Within r2SCAN+rVV10, C4 La1 Ni2 Y1 [Pmm2, orthorhombic] (periodic 2/2 multilayer) is found to have a theoretical band gap of 0.00 eV. A sheet of ZrSeTe (two layers, turned 180°, Te over Zr) was studied in HSEsol, where its theoretical band gap equals 0.56 eV. An atomically thin sheet of Ge1 Hg1 Se2 was studied in rev-vdW-DF2, where its theoretical band gap equals 0.16 eV. As1 Ga3 P1 Sb1 [Cm, monoclinic] was studied in HSE06@PBE, where its theoretical band gap equals 1.12 eV. A sheet of InGaSSe (two layers, turned 180°, S over Se) was studied in HSE06@PBE, where its theoretical band gap equals 2.10 eV. Within HSE06@PBE, Cd3ZnS2TeSe [Pm] (1 + 1 superlattice) is found to have a theoretical band gap of 1.31 eV. LaGe2 [P6/mmm] was studied in PBE, where its theoretical band gap equals 0.00 eV. In the lab, LaGe2 (phase not stated) shows a band gap of 0 eV (a metal, no gap). Within rev-vdW-DF2, a sheet of GaSe (two layers, turned 180°, Se over a hollow) is found to have a theoretical band gap of 1.32 eV. Within PBE, Br6 Cd1 Cs2 Pb1 [Fm-3m, cubic] is found to have a theoretical band gap of 1.79 eV. Within HSE06, an atomically thin sheet of I1 Lu1 P1 Tl1 is found to have a theoretical band gap of 2.96 eV. Within GLLB-SC, an atomically thin sheet of H1 Si3 (bilayer, 0° twist, H atop Si) is found to have a theoretical band gap of 1.49 eV. Within PBEsol, Li1 S1 Sc1 Se1 [P3m1, trigonal] (periodic 4/4 multilayer) is found to have a theoretical band gap of 0.71 eV. Al1 As3 Ga2 [P3m1, trigonal] was studied in HSE06@PBE, where its theoretical band gap equals 1.46 eV. hexagonal antiperovskite Ba3NBi was studied in PBE+D4, where its theoretical band gap equals 0.56 eV. Within r2SCAN, Mo1 N4 Nb2 Ti1 [P-3m1, trigonal] (periodic 1/1 multilayer) is found to have a theoretical band gap of 0.00 eV. Within LDA (VWN), an atomically thin sheet of S1 Se1 Zr1 (bilayer, 180° twist, S on top of S) is found to have a theoretical band gap of 0.45 eV. An atomically thin sheet of Mo1 S2 (bilayer, 0° twist, S at the hollow site) was studied in r2SCAN+rVV10, where its theoretical band gap equals 1.30 eV. An atomically thin sheet of Hf1 S1 Se1 (bilayer, 0° twist, S atop Se) was studied in PBE, where its theoretical band gap equals 0.59 eV. Within HSEsol, an atomically thin sheet of Sn1 Te2 Zn1 is found to have a theoretical band gap of 1.55 eV. Within HSE06, an atomically thin sheet of Bi1 Sb1 Te3 (2L, θ = 180°, Te aligned over a deeper Te atom) is found to have a theoretical band gap of 0.78 eV. Within vdW-DF-cx, Ba1 Hf1 O6 Pb1 Sn1 [P4/mmm, tetragonal] (periodic 2/2 multilayer) is found to have a theoretical band gap of 1.83 eV. Al4 As3 Sb1 [P3m1, trigonal] was studied in r2SCAN, where its theoretical band gap equals 1.03 eV. Ge1 Rh2 Si1 [Pmc2_1, orthorhombic] (periodic 1/1 multilayer) was studied in r2SCAN, where its theoretical band gap equals 0.00 eV. Li3 P1 S2 Se2 [Fmm2, orthorhombic] (periodic 1/1 multilayer) was studied in HSE06@PBE, where its theoretical band gap equals 3.28 eV.